Computed values

compound & space group & case & theory & remark & result \\
\hline
monoclinic Cd4ZnTe5 & Cm, no. 8 & -1.5% biaxial strain in the (001) plane, other dimensions held & DFT-PBEsol & - & effective mass of electrons 0.07 m0 \\
Cd4Pb2S5Te & P3m1 & - & DFT-PBE & - & ΔEf -0.5 eV per atom \\
germanium monosulfide & - & two-dimensional (2D) nanosheet & WC & - & ionisation energy 4.6 eV \\
rhombohedral Li2NbTaO6 & R3, no. 146 & - & DFT (LDA) & doubtful & hole conductivity effective mass (directional harmonic mean) 1.691 m0 \\